compound & theory & remark & result \\
\hline
Cu3Sn(100) (Pmmn)/AlN(11-20) (P6_3mc) junction & r2SCAN+rVV10 & this method failed a lab check: work of separation & work of separation 1.56 J/m² \\
SrF2(111) (Fm-3m)/K2S3(110) (Cmc2_1) junction & r2SCAN+rVV10 & - & work of separation 0.261 J/m²; shortest distance across 2.53 Å; interface dipole 0.0390 eV \\
LiCl(100) (Fm-3m)/BaZnOS(011) (Cmcm) junction & r2SCAN+rVV10 & - & work of separation 0.362 J/m²; shortest distance across 2.52 Å; interface dipole 0.419 eV \\
GaAs(110) (F-43m)/ScAlN2(110) (Pmc2_1) [wurtzite (10-10)] junction & r2SCAN+rVV10 & - & work of separation 1.06 J/m²; shortest distance across 1.92 Å; interface dipole 1.80 eV \\
I4/mmm NbPd3(001) on P42/mnm SnO2(100), fit 3 & r2SCAN+rVV10 & this method failed a lab check: work of separation & work of separation 3.76 J/m² \\
P42/nmc HgI2(001) on C2/m Al2O3(100) & r2SCAN+rVV10 & - & work of separation 0.203 J/m²; shortest distance across 3.31 Å; interface dipole -0.0310 eV \\
Y2Si2O7(110) (C2/m)/PtF4(100) (Fdd2) junction & r2SCAN+rVV10 & - & work of separation 1.25 J/m²; shortest distance across 2.05 Å; interface dipole -3.77 eV \\
AgI(110) (F-43m)/Na2Se(110) (Fm-3m) junction & r2SCAN+rVV10 & - & work of separation 0.641 J/m²; shortest distance across 2.58 Å; interface dipole 1.41 eV \\